| crystal | space group | system | theory | result |
|---|---|---|---|---|
| SnWO5 | Pmc21 | +1% uniaxial strain along [001] | DFT-PBEsol | computed smallest direct gap 1.660 eV |
| ordered SnS0.5Se0.5 | - | atomically thin sheet, lattice parameters set to Ge2SSe values | DFT-PBEsol | electron affinity 3.23 eV |